gas-phase reaction AlH2(acac) → AlH(CH3C(O)CHC(CH2)O) + H2, acac: acetylacetonate by ωB97M-V//PBE0-D3(BJ) (remark: this method missed its lab check on main-group barriers) => activation enthalpy ΔH‡ at 298 K, one step 196.6 kJ/mol
gaseous GaH(OEt)⁺, singlet, cation of: ethoxohydridogallium by ωB97X-D3(BJ) => central atom–ligand distance d(Ga–H) 1.509 angstrom, internuclear separation R(Ga–O) 1.700 angstrom, angle between the Ga–H and Ga–O bonds 172 °